Simulation summary

a-In–Ga–Zn–O with cation ratio In:Ga:Zn = 1:4:1, Ga atom (bonded to 4 O; 3.32 Å from the defect) at an O vacancy (charge 0; the missing O was bonded to 2 Ga and 1 Zn; nearest metals Zn at 1.3 Å, Ga at 1.5 Å, Ga at 2.9 Å, Ga at 3.2 Å and Ga at 3.3 Å); DFT-r2SCAN (remark: not checked against measurements; a learned potential made the glass; with the core hole its sign may differ); initial-state ΔBE(Ga 1s) vs. the Ga mean in the defect-free film: -0.18 eV; initial-state gallium 1s core-electron binding energy minus that of the same atom without the defect: 0.02 eV
a-In-Ga-O (cation ratio In:Ga = 1:2), Ga atom (bonded to 4 O; to 5 O without the defect; 3.63 Å from the defect) at interstitial H (charge +1; as a hydroxyl; nearest metals Ga at 2.2 Å, Ga at 2.4 Å, Ga at 2.5 Å, In at 2.9 Å and Ga at 3.3 Å); DFT-r2SCAN (remark: not checked against measurements; a learned potential made the glass; without the cell's charged background, about 0.2 eV higher per unit of positive charge; with the core hole its sign may differ); initial-state ΔBE(Ga 1s) vs. the Ga mean in the defect-free film: 0.29 eV; initial-state gallium 1s core-electron binding energy minus that of the same atom without the defect: 0.11 eV
a-Ga-Zn-O (cation ratio Ga:Zn = 5:1), Ga atom (bonded to 4 O; to 5 O without the defect; 2.33 Å from the defect) at an O vacancy (charge +2; the missing O was bonded to 3 Ga; nearest metals Ga at 2.2 Å, Ga at 2.3 Å, Ga at 2.4 Å, Ga at 2.9 Å and Ga at 3.3 Å); DFT-r2SCAN (remark: not checked against measurements; a learned potential made the glass; without the cell's charged background, about 0.2 eV higher per unit of positive charge; with the core hole its sign may differ); initial-state ΔBE(Ga 1s) vs. the Ga mean in the defect-free film: 0.58 eV; initial-state gallium 1s core-electron binding energy minus that of the same atom without the defect: 0.65 eV
amorphous In-Ga-Zn oxide (In:Ga:Zn = 1:2:1), Ga atom (bonded to 5 O; 3.85 Å from the defect) at an O vacancy holding one H (charge +1; as H on metal; the missing O was bonded to 1 In and 2 Ga; nearest metals Ga at 1.8 Å, Ga at 2.2 Å, In at 3.3 Å, In at 3.4 Å and Ga at 3.5 Å); DFT-r2SCAN (remark: not checked against measurements; a learned potential made the glass; without the cell's charged background, about 0.2 eV higher per unit of positive charge; with the core hole its sign may differ); initial-state ΔBE(Ga 1s) vs. the Ga mean in the defect-free film: -0.20 eV; initial-state gallium 1s core-electron binding energy minus that of the same atom without the defect: 0.28 eV
a-In-Ga-O (cation ratio In:Ga = 1:1), Ga atom (bonded to 5 O; 3.05 Å from the defect) at an O vacancy holding two H (charge +2; as one H on metal and a hydroxyl; the missing O was bonded to 3 Ga; nearest metals Ga at 1.9 Å, Ga at 2.0 Å, Ga at 2.4 Å, In at 3.3 Å and Ga at 3.3 Å); DFT-r2SCAN (remark: not checked against measurements; a learned potential made the glass; without the cell's charged background, about 0.2 eV higher per unit of positive charge; with the core hole its sign may differ); initial-state ΔBE(Ga 1s) vs. the Ga mean in the defect-free film: -0.02 eV; initial-state gallium 1s core-electron binding energy minus that of the same atom without the defect: 0.08 eV
a-In–Ga–Zn–O with cation ratio In:Ga:Zn = 1:1:2, Ga atom (bonded to 4 O; 3.93 Å from the defect) at interstitial H (charge -1; as H on metal; nearest metals Ga at 1.6 Å, In at 2.2 Å, Zn at 2.6 Å, Zn at 2.7 Å and Ga at 3.6 Å); DFT-r2SCAN (remark: not checked against measurements; a learned potential made the glass; usually not the lowest form at this charge; includes a lasting rearrangement of the glass; without the cell's charged background, about 0.2 eV higher per unit of positive charge; with the core hole its sign may differ); initial-state ΔBE(Ga 1s) vs. the Ga mean in the defect-free film: 0.06 eV; initial-state gallium 1s core-electron binding energy minus that of the same atom without the defect: 0.39 eV
amorphous In-Ga oxide (In:Ga = 1:5), Ga atom (neighbours O at 1.82, 1.85, 1.90 and 1.90 Å; nearest metal Ga at 3.11 Å; 2.47 Å from the defect) at interstitial H (charge +1; as a hydroxyl; nearest metals Ga at 2.3 Å, Ga at 2.5 Å, Ga at 2.6 Å, Ga at 3.0 Å and Ga at 3.2 Å); DFT-r2SCAN (remark: not checked against measurements; a learned potential made the glass; without the cell's charged background, about 0.2 eV higher per unit of positive charge; with the core hole its sign may differ); initial-state ΔBE(Ga 1s) vs. the Ga mean in the defect-free film: 0.27 eV; initial-state gallium 1s core-electron binding energy minus that of the same atom without the defect: 0.77 eV
amorphous Ga2O3, Ga atom (with a share of the trapped electrons; neighbours O at 1.88, 1.94 and 1.94 Å; nearest metal Ga at 2.41 Å; 3.41 Å from the defect) at interstitial H (charge -1; as a hydroxyl; nearest metals Ga at 2.4 Å, Ga at 2.5 Å, Ga at 2.7 Å, Ga at 3.3 Å and Ga at 3.3 Å); DFT-r2SCAN (remark: not checked against measurements; a learned potential made the glass; metals trap two of the electrons; includes a lasting rearrangement of the glass; without the cell's charged background, about 0.2 eV higher per unit of positive charge; with the core hole its sign may differ); initial-state ΔBE(Ga 1s) vs. the Ga mean in the defect-free film: -0.35 eV; initial-state gallium 1s core-electron binding energy minus that of the same atom without the defect: -0.19 eV